homogeneous gas reaction in which GaF3 and SiH2Cl2 swap ligands to yield GaClF2 and SiH2ClF / CCSD(T)//ωB97X-D3(BJ) (remark: not checked against measurements) / heat of reaction ΔH at 298 K: -81.2 kJ/mol
reaction AlH2(Me-amd)* → AlH(Me-amd)* + H* on Rh(111), Me-amd: N,N'-dimethylacetamidinate / harmonic transition-state theory on optB88-vdW//rev-vdW-DF2 (remark: the same calculation in rev-vdW-DF2 missed its lab check on barriers; a bond is so stretched that an adsorbate may be little more than its pieces; the path may not begin at the reactant's pose; no saddle was found on the path) / lg(k_fwd/s⁻¹) at 200 °C: 13.0 / lg(k_fwd/s⁻¹) at 300 °C: 13.1 / lg(k_fwd/s⁻¹) at 400 °C: 13.1
SiClF(a) → SiCl(a) + F(a) on the Si-terminated (112) face of the tetragonal polymorph of MoSi2 / optB88-vdW//rev-vdW-DF2 (remark: not checked against measurements; the surface itself rearranges) / energy of reaction with all species adsorbed separately: -0.13 eV
AlN (amorphous), reaction Al-N + HCl → Al-Cl + H-N of one molecule with one Al-N bond, reaction at one typical 1.9 Å bond, where the attacked Al has 4 N ligands and the departing N binds 4 Al at 112°, 116° and 121° to that bond / PBE0-D3(BJ) on r2SCAN+rVV10 geometries (remark: a learned potential made the glass) / theoretical supercell bandgap at the Γ point prior to insertion of the molecule: 4.45 eV
anatase (TiO2)_8 containing 1 substitutional Sn at Ti positions, (101) film at -2% biaxial strain, space group Cm, the ideal anatase cell's axes, single domain at 0 K and fixed strain / GGA-PBEsol (remark: the same calculation in r2SCAN+rVV10 missed its lab check) / average static permittivity ⟨ε_s⟩: 43.3 / out-of-plane static dielectric constant: 66.8 / static dielectric tensor component ε_aa: 66.3 / static dielectric constant along b: 39.8 / static dielectric constant along c: 23.8
interstitially incorporated La in amorphous Ti37Al27C36, largest interstitial voids as initial sites, relaxed, arithmetic mean over sites / RPBE on r2SCAN geometries (remark: not checked against measurements; a learned potential made the glass) / E_sol (ref. bulk La): 0.39 eV
T-phase (P42/nmc) ZrO2 (110) film with 6 layers of metal ions and vacuum on both sides, 3.6 x 3.6 x 5.2 Å reference cell for hkl, uncovered surfaces / HSE06 on r2SCAN+rVV10 geometries (remark: not checked against measurements; it may have no barrier to the lower form; only metastable; the k-mesh can miss a band edge) / mean electron affinity χ of the two faces, referenced to the bulk conduction band minimum: 3.14 eV
SiF3 surface species on a Mo5Si3(110) slab with silicon termination / optB88-vdW//rev-vdW-DF2 (remark: the same calculation in rev-vdW-DF2 missed its lab check) / ΔE_f (vs. HF(g), SiH4(g), H2(g)): -4.87 eV
monoclinic (P21/c) Hf0.5Zr0.5O2 with Ta on 6.25% of the cation sites and N on 3.12% of the anion sites, stress-free, one quasi-random Hf15Zr15Ta2O62N2 cell / r2SCAN+rVV10 / mean strain-clamped static permittivity, electronic plus ionic: 19.0 / lowest principal clamped static permittivity ε^S: 15.5 / intermediate principal component of the static permittivity tensor (clamped): 20.0 / largest principal low-frequency dielectric constant, clamped (fixed strain): 21.3
Zr5SiSb3 [P6_3/mcm], r2SCAN-relaxed structure / r²SCAN / (ρ₀λ)_a, constant mean free path: 35.7 ×10⁻¹⁶ Ω m² / product of bulk resistivity and electron mean free path for current along c, with constant mean free path: 20.5 ×10⁻¹⁶ Ω m² / constant-mean-free-path ρλ (harmonic mean over the three principal axes): 28.6 ×10⁻¹⁶ Ω m²
two-atom system of uncharged Ne and La in free space, lowest electronic state found, head-on collision, vs. center-of-mass energy / scalar-relativistic ωB97M-V (remark: not checked against measurements) / closest-approach distance at 1000 eV: 0.509 angstrom / closest-approach distance at 3000 eV: 0.3402 angstrom
H3PO4-assisted hydrolysis of the Si–N bond in the silicon nitride cluster model Si(NH2)2F-NHSiH3 in aqueous solution, explicit solvation by 3 further H2O, 1 mol dm⁻³ etchant, by an associative mechanism / PBE0-D3(BJ)/SMD//B3LYP-D4 (remark: this method missed its lab check) / ΔG(INT6) vs. separated reactants (adduct, 25 °C): -39.6 kJ/mol / Gibbs energy of the seventh transition state relative to the separated reactants (2 H transfers, 25 °C): -34.8 kJ/mol / Gibbs free energy change ΔG from the free reactants to the 7th intermediate (adduct) at 25 °C: -76.4 kJ/mol / Gibbs energy of the eighth transition state relative to the separated reactants (Si-N breaks, 25 °C): -39.4 kJ/mol / free energy of the product complex with respect to the isolated reactants at 25 °C: -89.6 kJ/mol
gas-phase dissociative ionization e⁻ + NbF4(NHMe) → NbF3(NHMe)⁺ + F + 2 e⁻ / r2SCAN-D4//ωB97X-D3(BJ) (remark: not checked against measurements) / 0 K thermochemical threshold energy: 12.49 eV
wurtzite-type AlN with boron on 16.7% of the cation sites, filling adjoining basal planes sequentially, fully relaxed Al40B8N48 supercell / r2SCAN+rVV10 (remark: this method missed its lab check) / square of the thickness-mode electromechanical coupling factor k_t: 7.1 %
a-HfO2 slab with 6.7 surface OH per nm², dimethylbis(methylcyclopentadienyl)hafnium adsorbed on a full inhibitor layer of acetic acid (bound by AcOH + OH* → C2H3O2* + H2O; 6.7 per nm²), 1.19 nm² supercell, gas pressure 10 Pa / transition-state theory on rev-vdW-DF2//r2SCAN+rVV10 (remark: not checked against measurements; one patch of a glass that a learned potential made; with estimated vibrations) / log10 of the equilibrium fractional coverage by the intact molecule at 250 °C, ignoring reactions: -8.3
O-vacancy defect near the interface of an amorphous HfO2 film on amorphous InGaZn4O7, layer: amorphous InGaZn4O7, distance from interface 1: 5.5 Å, bonded atoms: 1 In + 3 Zn / r²SCAN (remark: one site in one model; one charge is only metastable; the glass itself may hold the carrier; a nearby site is lower; a lower state of another sort isn't counted; not converged with the cell's size; a lower structure may be missing; the same calculation in HSE06 missed its lab check) / (+2/+1) charge transition level above the VBM of amorphous InGaZn4O7: 1.77 eV / (+2/0) charge transition level above the VBM of amorphous InGaZn4O7: 1.49 eV